First-principles data

| Crystal | Case | Functional | Remark | Ga 2p core-level binding energy shift relative to the Ga average in the defect-free film [eV] |
|---|---|---|---|---|
| underdense amorphous InGaZnO4 of density 4.75 g/cm³ | Ga atom (with a share of the trapped electrons; neighbours O at 1.82, 1.85 and 1.87 Å; nearest metal In at 2.62 Å; 1.87 Å from the defect) at an O vacancy (charge 0; the missing O was bonded to 2 In and 1 Ga; nearest metals Ga at 1.9 Å, In at 1.9 Å, In at 2.4 Å, Zn at 3.3 Å and Zn at 3.4 Å) | r²SCAN ΔSCF | not checked against measurements; a learned potential made the glass; the structure isn't a minimum in HSE06 | -0.64 |